PBEsol predicts that Al4Mo3 [I4/mmm] has a calculated VBM–CBM gap of 0.00 eV.
B1WC gives SnHf4S6Se4 [P3m1] (at 0.5 GPa) a calculated smallest valence-to-conduction band gap at the same k-point of 2.190 eV.
LDA gives NiRu5W2 [Amm2] (-2% biaxial strain in the (001) plane) a density of states within about 0.2 eV of the Fermi energy of 0.665 states/eV per atom.
PBEsol gives InZn2P2 [I4/mmm] a density of states within about 0.2 eV of the Fermi energy of 0.384 states/eV per atom, a C11 of 83.70 GPa, a C12 of 43.81 GPa, a C13 of 30.17 GPa, a C33 of 50.07 GPa and a C44 of -14.61 GPa.
r²SCAN+D3(BJ) gives OCl2 [I4_1/amd] (at 0.5 GPa) an electron effective mass m* of 0.76 m_0.
r²SCAN+D3(BJ) gives C6H2Cl2O4 [P21/c] (at 3 GPa) a lowest zone-center optical phonon frequency (negative if imaginary) of 82.64 1/cm.
PET-OMat-S (machine-learned potential) gives La2CoNiCu2Si4 [P4mm] (+1.5% biaxial strain in the (110) plane) an elastic strain energy of 3.712 meV/atom and an avg. in-plane stress (+ = tension) of 2.382 GPa.
PBEsol+DMFT gives AlCo2Si2 [P-3m1] (-2% biaxial strain in the (0001) plane) a largest paramagnetic-state d-shell local moment at long times of 0.030 μB, a maximum equal-time d-shell moment of 1.274 μB and a quasiparticle mass enhancement of 1.169.
r2SCAN gives Pd2Pt2Ba2P3 [I-4m2] a V/N of 20.3 Å³/atom.
r2SCAN gives IrKS2 [P6_3/mmc] an electron effective mass m* of 0.43 m_0.
PBEsol predicts that Ba2GaTaO6 [Fm-3m] (remark: without LO-TO splitting) has a maximum zone-center phonon frequency (no LO-TO splitting) of 789 1/cm.
AM05 predicts that Ru2Ta2SiGe [Pm] has a density of states within about 0.2 eV of the Fermi energy of 0.733 states/eV per atom.
PET-OMat-S (machine-learned potential) predicts that Nb3MoC2N2 [P3m1] (remark: without LO-TO splitting) has a maximum zone-center phonon frequency (no LO-TO splitting) of 706 1/cm.
PBEsol predicts that BaRu2GeP [I4mm] has a calculated VBM–CBM gap of 0.00 eV.
PET-OMat-S (machine-learned potential) gives Sn4Co2Y3 [P-6] a V/N of 21.9 Å³/atom.
PBEsol gives NbLuO4 [I4_1/amd] a V/N of 13.9 Å³/atom.
PBEsol predicts that CoTiP [F-43m] has an E_f of -1.10 eV/atom.
rev-vdW-DF2 gives ordered Bi2Te1.5S1.5 [Cm] an electron effective mass m* of 0.23 m_0.
r2SCAN gives Ge3SnSeTe3 [R3m] a V/N of 28.1 Å³/atom.
HSE12s predicts that Al4Ga3LiCa2 [P-4m2] has a calculated VBM–CBM gap of 0.00 eV.
PBEsol predicts that U4Te3O4 [I4/mmm] (+4.5% uniaxial strain along [001], other dimensions held) has a net magnetic moment μ of 0.91 μ_B/atom.
SevenNet-l3i5 (machine-learned potential) predicts that CuNi2Co7 [P3m1] (at 12 GPa) has a V/N of 10.2 Å³/atom.
AM05 gives Hf6NO [R-3] (at 6 GPa) a density of states within about 0.2 eV of the Fermi energy of 0.499 states/eV per atom.
vdW-DF-cx gives MoZrHfS6 [P-31m] (remark: doubtful: it includes the strain energy of another functional's geometry) a total energy with respect to the P312-ordered phase of -14.93 meV/atom.